Computed values

HSE predicts that Ru_Al (site 1 of 3) in WAl5 (P6322, #182) (1 of 40 replaced) has a DOS near EF (about ±0.4 eV) of 0.245 states/eV per atom.

r²SCAN predicts that neutral O_i in Fe4CoAl5 (P4/mmm, #123) (40-atom supercell) (remark: doubtful) has a DOS near EF (about ±0.4 eV) of 0.503 states/eV per atom, a spin polarization P close to the Fermi level of -50.81 %, a total magnetic moment per cell of 16.09 μ_B and a maximum site-projected spin moment of 2.210 μ_B.

HSE12s predicts that Zn substituting for Si (next to 3 Co, 4 Hf, 1 Nb and 1 Si) in HfNbCoSi2 (C2/m) (1 in 12) has a DOS near EF (about ±0.4 eV) of 0.376 states/eV per atom.

HSE gives neutral O_i in Pd5Sn7 (I4mm, #107) (36-atom supercell) a DOS near EF (about ±0.4 eV) of 0.280 states/eV per atom.

GGA-PBEsol gives Mo_Ti in TiRu2NiAl2 (P4mm, #99) (1 of 4 replaced) a DOS near EF (about ±0.4 eV) of 0.589 states/eV per atom.

PBEsol+SOC predicts that Sr substituting for Np in NpAl2 (Fd-3m) (12.5% Sr) has a DOS near EF (about ±0.4 eV) of 1.627 states/eV per atom, a total magnetic moment per cell of 25.67 μ_B, a maximum site-projected spin moment of 3.408 μ_B and a largest single-atom μ_orb (magnitude) of 2.959 μ_B.

LDA predicts that VPd4Cu3 (Pmma, #51) has a DOS near EF (about ±0.4 eV) of 0.786 states/eV per atom.

r²SCAN predicts that neutral Sn_As (site 1 of 2) in Sn2AsTe (P-3m1, #164) (36-atom supercell) has a DOS near EF (about ±0.4 eV) of 0.394 states/eV per atom.

GGA-PBEsol gives Nb substituting for Ti in Sr3Ti2AlO9 (P-3m1) (1 in 6) a DOS near EF (about ±0.4 eV) of 0.324 states/eV per atom.

HSE gives Pt8GaCu7 (C2/m, #12) (dopants close together) a DOS near EF (about ±0.4 eV) of 0.329 states/eV per atom.

r²SCAN gives Mn_Cu in CaCuSn (P4/nmm, #129) (1 of 8 replaced) a DOS near EF (about ±0.4 eV) of 0.444 states/eV per atom, a spin polarization P close to the Fermi level of 6.18 %, a total magnetic moment per cell of 3.737 μ_B and a maximum site-projected spin moment of 4.075 μ_B.

vdW-DF2 gives Cu_Pd in CaPd2NiGa4 (R-3m, #166) (1 of 8 replaced) a DOS near EF (about ±0.4 eV) of 0.382 states/eV per atom.